- SrZnCo(PO4)2 (space group P-1): r2SCAN+U elastic constant C45 0.2 GPa, elastic constant C46 3.0 GPa, elastic constant C56 5.9 GPa
- ordered Hg0.5Zn0.5S (space group Pna21): DFT (r2SCAN) elastic constant C11 98.2 GPa, elastic constant C12 54.9 GPa, elastic constant C13 44.1 GPa, elastic constant C22 101 GPa, elastic constant C23 46.1 GPa, elastic constant C33 121 GPa